First-principles data

With PET-OMat-S (machine-learned potential), we obtain for ordered In0.5Ga0.5B2As3 [Cm] (under uniaxial strain of -1% in the [001] direction) a strain energy Es of 0.956 meV per atom and an applied uniaxial stress (σ > 0 for tension) of -1.735 GPa. With DFT-HSE06, we obtain for PdLa4O7 [C2/m] a calculated bandgap of 2.2 eV. With DFT-PBEsol, we obtain for SrRuFeO6 [P-31c] (-1.5% biaxial strain in the (0001) plane) (remark: doubtful) a largest atomic spin magnetic moment of 1.727 μ_B and a ⟨σ∥⟩ (tension positive) of -3.995 GPa. Calculations on CdPb4Se5 [I4/mmm] with DFT-r2SCAN yield an E_form of -0.7 eV/atom.